Calculated properties

compound & space group & case & method & remark & result \\
\hline
Ti3NiS6 & #148 & - & r2SCAN meta-GGA & - & density of states N(E) averaged over approximately E_F ± 0.2 eV 0.347 states/eV per atom \\
ZrCu2Ga & Fm-3m & (110) surface, 8.7 Å film & rev-vdW-DF2 & - & density of states N(E) averaged over approximately E_F ± 0.2 eV 0.451 states/eV per atom \\
Mg2NiSi & #194 & (11-20) slab, film thickness 4.1 Å & MS-PBEl & - & density of states N(E) averaged over approximately E_F ± 0.2 eV 0.491 states/eV per atom \\
ScAl2Si2 & #164 & (0001) slab, film thickness 18.5 Å & DFT-LDA & - & density of states N(E) averaged over approximately E_F ± 0.2 eV 0.456 states/eV per atom \\
Pd5Ni & #155 & (10-10) slab, film thickness 6.7 Å & GAM & - & density of states N(E) averaged over approximately E_F ± 0.2 eV 1.529 states/eV per atom; largest local magnetic moment (spin contribution) 1.066 Bohr magnetons \\
BaTiH4 & R-3m & (11-20) surface, 6.9 Å film & HSE12s & - & density of states N(E) averaged over approximately E_F ± 0.2 eV 0.229 states/eV per atom \\
PtSTe & #11 & (010) slab, film thickness 13.6 Å & HSE06 hybrid DFT & - & density of states N(E) averaged over approximately E_F ± 0.2 eV 0.202 states/eV per atom \\
Hf2Co2Zn & - & slab model of the (010) surface, film thickness ~10 Å, plane indexed on the ordered lattice & rev-vdW-DF2 & - & density of states N(E) averaged over approximately E_F ± 0.2 eV 0.817 states/eV per atom \\
LaRuSi2 & #11 & (010) slab, film thickness 10.2 Å & r²SCAN+SOC & - & density of states N(E) averaged over approximately E_F ± 0.2 eV 0.448 states/eV per atom \\
CaMg2Cu2 & - & slab model of the (010) surface, film thickness ~9 Å, plane indexed on the ordered lattice & HLE17 & doubtful & density of states N(E) averaged over approximately E_F ± 0.2 eV 0.547 states/eV per atom \\
diiron silicide & #164 & (11-20) slab, film thickness 7.8 Å & HSE06 hybrid DFT & - & density of states N(E) averaged over approximately E_F ± 0.2 eV 0.275 states/eV per atom; spin polarisation in the vicinity of the Fermi level 1.97 %; largest local magnetic moment (spin contribution) 3.154 Bohr magnetons \\
RuNi3Cu2 & #156 & (11-20) slab, film thickness 6.3 Å & r2SCAN meta-GGA & - & density of states N(E) averaged over approximately E_F ± 0.2 eV 0.894 states/eV per atom; spin polarisation in the vicinity of the Fermi level -45.24 %; largest local magnetic moment (spin contribution) 0.984 Bohr magnetons \\
Ni3Sn2Sb2 & #8 & (010) slab, film thickness 10.1 Å & r2SCAN meta-GGA & - & density of states N(E) averaged over approximately E_F ± 0.2 eV 0.496 states/eV per atom \\
La3CoGa3Ge2 & #189 & (10-10) slab, film thickness 6.2 Å & HSE06 hybrid DFT & - & density of states N(E) averaged over approximately E_F ± 0.2 eV 0.363 states/eV per atom; spin polarisation in the vicinity of the Fermi level -4.56 %; largest local magnetic moment (spin contribution) 1.595 Bohr magnetons \\
Hf3CSb & #63 & (100) slab, film thickness 3.5 Å & r2SCAN meta-GGA & - & density of states N(E) averaged over approximately E_F ± 0.2 eV 0.714 states/eV per atom \\
SrInP & #129 & (100) slab, film thickness 8.6 Å & r2SCAN meta-GGA & - & density of states N(E) averaged over approximately E_F ± 0.2 eV 0.312 states/eV per atom \\
PtAu5Cu6 & #71 & (001) slab, film thickness 11.8 Å & HSE06 hybrid DFT & doubtful & density of states N(E) averaged over approximately E_F ± 0.2 eV 0.192 states/eV per atom \\
Sr2CaAg6 & - & slab model of the (10-10) surface, ~7 Å thick ({11-20} of the parent hexagonal lattice) & r2SCAN meta-GGA & doubtful: the k-mesh, or the interpolation on it, may be too coarse & density of states N(E) averaged over approximately E_F ± 0.2 eV 0.322 states/eV per atom \\
Mg2ScPd2 & #164 & (10-10) slab, film thickness 11.7 Å & HSE06 hybrid DFT & - & density of states N(E) averaged over approximately E_F ± 0.2 eV 0.366 states/eV per atom \\
AgCu4Al2 & #139 & (100) slab, film thickness 7.5 Å & HISS & - & density of states N(E) averaged over approximately E_F ± 0.2 eV 0.297 states/eV per atom \\
HfRhCuZn & #216 & (110) slab, film thickness 6.6 Å & SOGGA & - & density of states N(E) averaged over approximately E_F ± 0.2 eV 0.672 states/eV per atom \\
YMnGe & - & (001) film, about 14 Å thick (on the ordered crystal's own axes), with Mg for the outermost Y & r2SCAN meta-GGA & - & density of states N(E) averaged over approximately E_F ± 0.2 eV 0.684 states/eV per atom; spin polarisation in the vicinity of the Fermi level 26.99 %; largest local magnetic moment (spin contribution) 3.217 Bohr magnetons \\
HfCrSi & #62 & (010) slab, film thickness 3.4 Å & r²SCAN+rVV10 & - & density of states N(E) averaged over approximately E_F ± 0.2 eV 0.484 states/eV per atom \\
TiRuRhZn & - & slab model of the (110) surface, slab thickness of about 8 Å & mBEEF & - & density of states N(E) averaged over approximately E_F ± 0.2 eV 0.567 states/eV per atom \\